- GaTbLi2 in Fm-3m: GGA-PBEsol (remark: 4f moments left out) net spin moment 0.00 Bohr magnetons per atom
- scheelite-type PbWO4 in I41/a, temperature: 300: r²SCAN lattice thermal conductivity along the most conductive direction at room temperature (BTE, r2SCAN) 1.49 W/(m·K), r2SCAN-BTE orientationally averaged lattice thermal conductivity at room temperature in the isotopically pure limit 1.44 W/(m·K), average frequency-normalised phonon broadening at room temperature at the r2SCAN level 4.1 %, r2SCAN coherence fraction κC/(κP + κC) at room temperature 22 %, four-phonon scattering rate of heat-carrying phonons normalized to their total rate at room temperature (Boltzmann equation, r2SCAN functional) 17 %, phonon MFP at 50% of cumulative κL at room temperature from the Boltzmann transport equation with r2SCAN 3.9 nm